First-principles data

We ran HSE06 + spin-orbit coupling on holes in ordered Ba0.5Sr0.5CO3 in C2/c and found that its Seebeck coefficient S at T = 600 K and doping concentration 1e+18 cm⁻³ is 739 μV K⁻¹, its Seebeck coefficient S at T = 600 K and doping concentration 1e+19 cm⁻³ is 541 μV K⁻¹, its Seebeck coefficient S at T = 600 K and doping concentration 1e+20 cm⁻³ is 343 μV K⁻¹ and its Seebeck coefficient S at T = 600 K and doping concentration 1e+21 cm⁻³ is 146 μV K⁻¹.